Ni2SnRuO6 [R3] was studied in r²SCAN+U+rVV10, where its volumetric mass density equals 6.85 g/cm3, its formation energy ΔEcp relative to the most competing phases equals 66 meV/atom and its density of states at the Fermi level equals 0.18 per eV per atom. Mg2NbN3 (magnesium niobium nitride) [C2/c, monoclinic] was studied in DFT-r2SCAN, where its volumetric mass density equals 4.91 g/cm3, its formation energy ΔEcp relative to the most competing phases equals 31 meV/atom and its E_coh equals 5.25 eV per atom. Within DFT-r2SCAN, LiV3Se4 (lithium vanadium selenide) [P-43m, cubic] is found to have a volumetric mass density of 4.17 g/cm3, a formation energy ΔEcp relative to the most competing phases of 252 meV/atom, an E_coh of 4.08 eV per atom and a density of states at the Fermi level of 0.25 per eV per atom. Within r²SCAN+rVV10, MoPt3P5 (molybdenum platinum phosphide) [Pca2_1, orthorhombic] is found to have a volumetric mass density of 9.88 g/cm3, a formation energy ΔEcp relative to the most competing phases of 148 meV/atom, an E_coh of 5.26 eV per atom and a density of states at the Fermi level of 0.19 per eV per atom. CsK2As [Fm-3m] was studied in r²SCAN+rVV10, where its volumetric mass density equals 3.47 g/cm3, its formation energy ΔEcp relative to the most competing phases equals -8 meV/atom and its E_coh equals 1.90 eV per atom. Pt2In2Te5 (platinum indium telluride) [P3m1, trigonal] was studied in r²SCAN+rVV10, where its volumetric mass density equals 8.36 g/cm3, its formation energy ΔEcp relative to the most competing phases equals 102 meV/atom, its E_coh equals 3.69 eV per atom and its density of states at the Fermi level equals 0.11 per eV per atom. Within r²SCAN+rVV10, Mg4BAsSe4 [Cmc2_1, orthorhombic] (nonmagnetic calculation) is found to have a volumetric mass density of 4.31 g/cm3 and an E_coh of 3.84 eV per atom. Fe8Ga3O16 (iron gallium oxide) [Cmc2_1, orthorhombic] was studied in r²SCAN+U, where its volumetric mass density equals 5.26 g/cm3 and its formation energy ΔEcp relative to the most competing phases equals 57 meV/atom. Within DFT-r2SCAN, Co2NbSi (cobalt niobium silicide) [Pnma, orthorhombic] is found to have a volumetric mass density of 7.92 g/cm3, a formation energy ΔEcp relative to the most competing phases of 129 meV/atom, an E_coh of 5.53 eV per atom and a density of states at the Fermi level of 0.73 per eV per atom. FeTiSnO6 (iron titanium tin oxide) [P-42_1m, tetragonal] was studied in r²SCAN+U+rVV10, where its volumetric mass density equals 5.43 g/cm3. Within r²SCAN+rVV10, Y2GaP3 (yttrium gallium phosphide) [I4/mmm, tetragonal] is found to have a volumetric mass density of 4.41 g/cm3, a formation energy ΔEcp relative to the most competing phases of 339 meV/atom, an E_coh of 4.82 eV per atom and a density of states at the Fermi level of 0.29 per eV per atom. CoRhZrTe6 [Cm] was studied in r²SCAN+rVV10, where its volumetric mass density equals 7.18 g/cm3, its formation energy ΔEcp relative to the most competing phases equals 100 meV/atom, its E_coh equals 4.01 eV per atom and its density of states at the Fermi level equals 0.38 per eV per atom. Within r²SCAN+rVV10, Ga3SbAs2 [Cc, monoclinic] is found to have a volumetric mass density of 5.47 g/cm3, a formation energy ΔEcp relative to the most competing phases of 22 meV/atom and an E_coh of 3.34 eV per atom. Within r²SCAN+rVV10, BiRu2O5 (bismuth ruthenium oxide) [P2/m, monoclinic] is found to have a volumetric mass density of 8.49 g/cm3, a formation energy ΔEcp relative to the most competing phases of 103 meV/atom, an E_coh of 4.90 eV per atom and a density of states at the Fermi level of 0.24 per eV per atom. Within DFT-r2SCAN, Au2InSn2Si3 (gold indium tin silicide) [P6_3/mmc, hexagonal] is found to have a volumetric mass density of 8.28 g/cm3, a formation energy ΔEcp relative to the most competing phases of 290 meV/atom, an E_coh of 3.54 eV per atom and a density of states at the Fermi level of 0.39 per eV per atom. magnesium orthosilicate [I-4, tetragonal] was studied in DFT-r2SCAN, where its volumetric mass density equals 2.70 g/cm3, its formation energy ΔEcp relative to the most competing phases equals 156 meV/atom and its E_coh equals 5.70 eV per atom. When Mg2SiO4 (forsterite, Pnma) is measured, the density is 3.21 g/cm³ (given as specific gravity). Within r²SCAN+rVV10, YMgPTe [Pnma, orthorhombic] is found to have a volumetric mass density of 4.59 g/cm3, a formation energy ΔEcp relative to the most competing phases of 101 meV/atom and an E_coh of 4.41 eV per atom. SrLaCrTcO6 [P2_1, monoclinic] was studied in r²SCAN+U, where its volumetric mass density equals 6.50 g/cm3 and its formation energy ΔEcp relative to the most competing phases equals 16 meV/atom. Within DFT-r2SCAN, MnCoIr2 intermetallic [C2/m, monoclinic] is found to have a volumetric mass density of 15.58 g/cm3, a formation energy ΔEcp relative to the most competing phases of 84 meV/atom, an E_coh of 5.71 eV per atom and a density of states at the Fermi level of 0.83 per eV per atom. NiSn2Te3 [Pc] was studied in r²SCAN+rVV10, where its volumetric mass density equals 6.94 g/cm3, its formation energy ΔEcp relative to the most competing phases equals 59 meV/atom, its E_coh equals 3.44 eV per atom and its density of states at the Fermi level equals 0.35 per eV per atom. Within r²SCAN+rVV10, Ba2Sb2Te5 [Pnnm, orthorhombic] is found to have a volumetric mass density of 5.82 g/cm3, a formation energy ΔEcp relative to the most competing phases of 7 meV/atom and an E_coh of 3.52 eV per atom. Within DFT-r2SCAN, PaNiAg4 intermetallic [Cmcm, orthorhombic] is found to have a volumetric mass density of 11.06 g/cm3, a formation energy ΔEcp relative to the most competing phases of 34 meV/atom, an E_coh of 3.83 eV per atom and a density of states at the Fermi level of 0.49 per eV per atom. Within DFT-r2SCAN, Ir3Cu5 [R-3m] is found to have a volumetric mass density of 14.53 g/cm3, an E_coh of 5.01 eV per atom and a density of states at the Fermi level of 0.701 per eV per atom. BaW2Te5 [P-1] was studied in DFT-r2SCAN, where its volumetric mass density equals 7.52 g/cm3, its E_coh equals 4.20 eV per atom and its density of states at the Fermi level equals 0.196 per eV per atom. AgTiVO5 (silver titanium vanadium oxide) [Pmn2_1, orthorhombic] was studied in DFT-r2SCAN, where its volumetric mass density equals 4.71 g/cm3, its formation energy ΔEcp relative to the most competing phases equals 58 meV/atom and its E_coh equals 5.65 eV per atom. TiMn2Rh intermetallic [I4/mmm, tetragonal] was studied in DFT-r2SCAN, where its volumetric mass density equals 7.54 g/cm3, its formation energy ΔEcp relative to the most competing phases equals 94 meV/atom, its E_coh equals 4.51 eV per atom and its density of states at the Fermi level equals 0.75 per eV per atom. Within DFT-r2SCAN, WGa [Cmce] is found to have a volumetric mass density of 12.30 g/cm3, a formation energy ΔEcp relative to the most competing phases of 85 meV/atom, an E_coh of 5.37 eV per atom and a density of states at the Fermi level of 0.29 per eV per atom. Within DFT-r2SCAN, Na2La2TiV3O12 [R32, rhombohedral] is found to have a volumetric mass density of 5.36 g/cm3, a formation energy ΔEcp relative to the most competing phases of 33 meV/atom and an E_coh of 6.14 eV per atom. Co9Pd intermetallic [Amm2, orthorhombic] was studied in DFT-r2SCAN, where its volumetric mass density equals 9.48 g/cm3, its formation energy ΔEcp relative to the most competing phases equals 50 meV/atom, its E_coh equals 4.62 eV per atom and its density of states at the Fermi level equals 0.78 per eV per atom. CrTc2O2F7 [C2/c, monoclinic] was studied in r²SCAN+U, where its volumetric mass density equals 4.53 g/cm3. Mg4Ti3VN8 [R-3m] was studied in DFT-r2SCAN, where its volumetric mass density equals 4.34 g/cm3, its formation energy ΔEcp relative to the most competing phases equals 23 meV/atom, its E_coh equals 5.45 eV per atom and its density of states at the Fermi level equals 0.11 per eV per atom. FeCuAsI [P21/c] was studied in r²SCAN+rVV10, where its volumetric mass density equals 6.55 g/cm3, its formation energy ΔEcp relative to the most competing phases equals 80 meV/atom, its E_coh equals 3.51 eV per atom and its density of states at the Fermi level equals 0.07 per eV per atom.